Computed values

1. ScPtZnAl (space group F-43m): r2SCAN density 8.68 g/cm3, decomposition energy (negative if stable) 91 meV/atom, E_coh 4.55 eV per atom, density of states at the Fermi level 0.39 per eV per atom
2. stishovite (SiO2) (space group P42/mnm): r2SCAN+D4 density 4.30 g/cm3, decomposition energy (negative if stable) 107 meV/atom [measured: density = 4.3 g/cm³ (stishovite, approximate value)]
3. NaAu(IO₃)₄ (space group P1): r2SCAN density 5.40 g/cm3, decomposition energy (negative if stable) 7 meV/atom, E_coh 2.85 eV per atom
4. MgHgIn (space group P4mm): r2SCAN density 8.28 g/cm3, E_coh 1.64 eV per atom, density of states at the Fermi level 0.36 per eV per atom
5. ZrICl (space group Pm): r2SCAN+rVV10 density 5.01 g/cm3, E_coh 4.40 eV per atom
6. NaCaBO₃ (space group P2₁3): r2SCAN density 2.33 g/cm3, decomposition energy (negative if stable) 66 meV/atom, E_coh 5.69 eV per atom
7. LiBi3O4Br2 (space group Amm2): r2SCAN density 7.42 g/cm3, decomposition energy (negative if stable) -46 meV/atom, E_coh 3.69 eV per atom
8. ScPt₄Ag₄ (space group I4/mmm): PBE density 13.78 g/cm3, decomposition energy (negative if stable) 157 meV/atom, E_coh 4.36 eV per atom, density of states at the Fermi level 0.36 per eV per atom
9. Sr₈H₈I₅Br₃ (space group Pm): r2SCAN density 4.33 g/cm3, decomposition energy (negative if stable) 9 meV/atom, E_coh 3.26 eV per atom
10. VCoP (space group Pnma): r2SCAN density 6.85 g/cm3, decomposition energy (negative if stable) -165 meV/atom, E_coh 5.10 eV per atom, density of states at the Fermi level 0.07 per eV per atom
11. Ti₂ReGe₂ (space group P4/mbm): r2SCAN density 9.32 g/cm3, E_coh 5.42 eV per atom, density of states at the Fermi level 0.546 per eV per atom
12. Na₂CaTiS₄ (space group P2): r2SCAN density 2.61 g/cm3, decomposition energy (negative if stable) 49 meV/atom, E_coh 4.29 eV per atom
13. GaTiO₃I (space group R-3): r2SCAN density 3.78 g/cm3, decomposition energy (negative if stable) 29 meV/atom, E_coh 5.23 eV per atom
14. Sc₂HgH₂ (space group I4/mmm): PBEsol density 7.26 g/cm3, density of states at the Fermi level 0.30 per eV per atom
15. LiIrSi₄ (space group I4/mcm): r2SCAN density 6.19 g/cm3, E_coh 4.90 eV per atom, density of states at the Fermi level 0.064 per eV per atom
16. CrB-type CaSi: PBE density 2.38 g/cm3, decomposition energy (negative if stable) -62 meV/atom, E_coh 3.78 eV per atom, density of states at the Fermi level 0.46 per eV per atom [measured: density = 2.39 g/cm³ (orthorhombic, 298 K)]
17. FeSc₂Te₂ (space group I-42d): r2SCAN density 6.08 g/cm3, decomposition energy (negative if stable) 284 meV/atom, E_coh 4.24 eV per atom, density of states at the Fermi level 0.26 per eV per atom
18. BaNi₂Sb₂ (space group I4/mmm): r2SCAN density 7.21 g/cm3, decomposition energy (negative if stable) 20 meV/atom, E_coh 3.87 eV per atom, density of states at the Fermi level 0.54 per eV per atom
19. MgPH (space group C2): r2SCAN+rVV10 density 1.82 g/cm3, decomposition energy (negative if stable) 29 meV/atom, E_coh 3.02 eV per atom
20. Ba₂AgBi (space group Fm-3m): r2SCAN density 6.58 g/cm3, decomposition energy (negative if stable) 52 meV/atom, E_coh 3.10 eV per atom
21. Cs₂Sn₂O₃ (space group I4/mmm), spin-unpolarized: r2SCAN+rVV10 density 5.13 g/cm3, E_coh 4.04 eV per atom [measured: Cs2Sn2O3 (orthorhombic, Pnma): density = 4.84 g/cm³]
22. BaTa2O3(AsO4)2 (space group R32): r2SCAN density 5.86 g/cm3, decomposition energy (negative if stable) -15 meV/atom, E_coh 5.89 eV per atom
23. PtOsO₄ (space group Cmmm): PBEsol density 11.55 g/cm3, density of states at the Fermi level 0.49 per eV per atom
24. Li2Ge3ON4 (space group P21): r2SCAN+rVV10 density 4.65 g/cm3, decomposition energy (negative if stable) 8 meV/atom, E_coh 4.59 eV per atom